Task: estimate the r²SCAN result for an O vacancy near the interfaces of Hf₀.₅Zr₀.₅O₂ over SiO₂ on Si(001) (1.7 Å into the amorphous SiO2 from interface 3, the second interface of SiO2 with Hf0.5Zr0.5O2, at a site bonded to 2 Si) (remark: one site in one model; a metastable level in HSE06; not converged with the cell's size; the same calculation in HSE06 missed its lab check).
Answer: thermodynamic charge-state transition energy (+2/+1) from the top of the silicon valence band 0.64 eV

Q: What does r²SCAN give for interstitial H near the interface of SiO2 on Si(001) under 1.5% biaxial tension (5.5 Å into the amorphous SiO2 from interface 1, bonded to 1 O at charge +1, bonded to 1 Si at charge -1) (remark: one site in one model; one charge is only metastable; the same calculation in HSE06 missed its lab check)?
A: The thermodynamic charge-state transition energy (+1/0) from the top of the silicon valence band is 1.13 eV and the thermodynamic charge-state transition energy (0/-1) from the top of the silicon valence band is -0.16 eV.

Q: What does r²SCAN give for near-interface O vacancy in HfO₂/Si(001) (3.2 Å into the amorphous HfO2 from interface 2, the lower (001) face of Si against HfO2, at a site bonded to 3 Hf) (remark: one site in one model; not converged with the cell's size; a lower structure may be missing; the same calculation in HSE06 missed its lab check)?
A: The thermodynamic charge-state transition energy (+2/+1) from the top of the silicon valence band is 0.08 eV.

Task: estimate the HISS result for interstitial O near the interface of Si4O5N2 on Si(001) (5.0 Å into the amorphous Si4O5N2 from interface 2, bonded to 1 N + 1 Si at charge 0, bonded to 2 Si at charge -2) (remark: one site in one model; a metastable level in HSE06; not converged with the cell's size; its depth differs with its charge; the same calculation in HSE06 missed its lab check).
Answer: thermodynamic charge-state transition energy (0/-1) from the top of the silicon valence band 1.08 eV and thermodynamic charge-state transition energy (-1/-2) from the top of the silicon valence band 0.59 eV

Task: estimate the HISS result for near-interface N vacancy in Si₃N₄/Si(111) (5.1 Å into the amorphous Si3N4 from interface 2, at a site bonded to 3 Si) (remark: one site in one model; not converged with the cell's size; the same calculation in HSE06 missed its lab check).
Answer: thermodynamic charge-state transition energy (+1/-1) from the top of the silicon valence band 1.41 eV

Q: What does HSE give for an O vacancy near the interface of La-doped HfO2/SiO2 on Si(001) (0.2 Å into the amorphous HfO2 from interface 2, the first interface of SiO2 with HfO2) (remark: one site in one model; a metastable level; this method missed its lab check)?
A: The thermodynamic charge-state transition energy (+1/0) from the top of the silicon valence band is 0.71 eV.

Task: estimate the TASK result for H_i in the interfacial region of Al₂O₃ on Si(001) (7.9 Å into the Si from interface 2, the lower (001) face of Si against Al2O3, bonded to 2 Si at charge +1, bonded to 1 Si at charge -1) (remark: one site in one model; the same calculation in HSE06 missed its lab check).
Answer: thermodynamic charge-state transition energy (+1/-1) from the top of the silicon valence band 0.60 eV